Simulation summary

MnLi₂Cl₆ (space group P4₂/mnm) / GGA-PBE / ΔEf -1.28 eV/atom